| crystal | case | method | remark | Bader charge on Ir in the ground state [e] | Ir Bader charge (core-hole state, incl. hole charge) [e] |
|---|---|---|---|---|---|
| pristine iridium (111) substrate | surface Ir atom (bonded to H and 9 Ir; 0.1 Å above the adsorbate-free surface's top heavy atom) beside the adsorbed product of the step Pt(MeCp)Me3 → C9H15Pt* + H* (Pt(MeCp)Me3 dissociates at a C-H bond of the ring's methyl), adsorbed at a surface density of 0.98 × 10¹⁴ per cm² | r²SCAN on r²SCAN+rVV10 geometries | the product may have lower forms | -0.03 | -0.21 |